DFT results

- Ge2Se3 (R-3m, No. 166), reaction: release_Se: the RPA on a reaction (on r²SCAN's orbitals, with some energies from vdW-DF-cx) (remark: from its rivals) RPA energy of the decomposition reaction yielding solid selenium -0.09 eV per Se atom